Simulation summary

P63/mcm Ti5Si3(0001) on P63/mmc LiO(10-10) / r²SCAN+rVV10 / closest atomic contact across the interface 1.75 Å / interface dipole barrier 1.15 eV
hexagonal Nb2AlC(0001) on scheelite-type CaZnF4(101) / r²SCAN+rVV10 / closest atomic contact across the interface 2.15 Å / interface dipole barrier 1.01 eV
film of MAX-phase Ti2GaN(0001) on hexagonal WSe2(0001) / r²SCAN+rVV10 with HSE06 band edges (remark: this method failed a lab check: a barrier's change between two metals on one substrate) / Φ_Bn 0.613 eV / Φ_Bp 0.802 eV
Zn0.625Cd0.375Se/MgS0.9375Te0.0625 heterojunction, coherently strained to (001)-oriented Zn0.625Cd0.375Se / HSE06 + SOC / conduction band lineup (MgS0.9375Te0.0625 measured from Zn0.625Cd0.375Se) 0.935 eV / valence band lineup (Zn0.625Cd0.375Se measured from MgS0.9375Te0.0625) 0.773 eV / calculated energy gap of Zn0.625Cd0.375Se 1.85 eV / calculated energy gap of MgS0.9375Te0.0625 3.56 eV